Simulation summary

We ran a mean-field microkinetic model on r2SCAN+rVV10//rev-vdW-DF2 (worse than guessing on published processes) on Rh deposition on the Rh(111) substrate by thermal ALD with Rh(acetylacetonate)(CO)<sub>2</sub>, NH<sub>3</sub> and H<sub>2</sub> dosed in that order (doses: 10 Pa for 2 s then 100 Pa for 10 s then 100 Pa for 10 s, with 5 s purges, acac: acetylacetonate) (remark: this model missed its lab check; the model has no sink for the precursor's carbon, so any that stays limits growth; saturation is unsure, as dense layers rebuild the surface; the slab's lower magnetic state isn't used) and found that its lowest temperature of the ALD window (scanned from 50 to 400 °C) is 175 °C. When thermal ALD of Ir on Ir(211) from Ir(CH2CHCH2)3, then O2, then H2 (doses: 10 Pa for 2 s then 100 Pa for 10 s then 100 Pa for 10 s, with 5 s purges) is calculated with a mean-field microkinetic model on r2SCAN+rVV10//rev-vdW-DF2 (worse than guessing on published processes) (remark: this model missed its lab check; every site acts as a step edge in the model; the precursor already loosens a ligand as it lands; the model has no sink for the precursor's carbon, so any that stays limits growth; the window has gaps), the lowest temperature of the ALD window (scanned from 50 to 400 °C) is 50 °C. When the Ru(DMBD)(CO)<sub>3</sub>/CH<sub>3</sub>CH<sub>2</sub>I/H<sub>2</sub> ABC-type thermal ALD process for Ru on Ru(0001) (doses: 10 Pa for 2 s then 100 Pa for 10 s then 100 Pa for 10 s, with 5 s purges, dmbd: 2,3-dimethylbutadiene) is calculated with a mean-field microkinetic model on r2SCAN+rVV10//rev-vdW-DF2 (worse than guessing on published processes) (remark: this model missed its lab check; the model has no sink for the precursor's carbon, so any that stays limits growth), the lowest temperature of the ALD window (scanned from 50 to 400 °C) is 300 °C. When thermal ALD of Mo on Mo(110) using MoF<sub>6</sub> and SiH<sub>4</sub> (doses: 10 Pa for 2 s then 100 Pa for 10 s, with 5 s purges) is calculated with a mean-field microkinetic model on rev-vdW-DF2 (worse than guessing on published processes) (remark: this model missed its lab check; some by-products' volatility is assumed; rests on which adsorbates are assumed to crowd each other; the precursor may go on decomposing, so the real window may end far lower; the film may be impure; by-products leave only because the model's crowding weakens their binding), the lowest temperature of the ALD window (scanned from 50 to 400 °C) is 75 °C and the highest temperature of the ALD window (scanned from 50 to 400 °C) is 400 °C. When RhSi growth on the Si-terminated (011) surface of MnP-type RhSi (lattice parameters b < a < c) by thermal ALD with RhF<sub>6</sub> first and Si<sub>3</sub>H<sub>8</sub> second (doses: 10 Pa for 2 s then 100 Pa for 10 s, with 5 s purges) is calculated with a mean-field microkinetic model on r2SCAN+rVV10//rev-vdW-DF2 (worse than guessing on published processes) (remark: this model missed its lab check; some by-products' volatility is assumed; saturation is unsure, as dense layers rebuild the surface; a dose's limit may be the assumed depth at some temperatures), the lowest temperature of the ALD window (scanned from 50 to 400 °C) is 50 °C and the highest temperature of the ALD window (scanned from 50 to 400 °C) is 400 °C.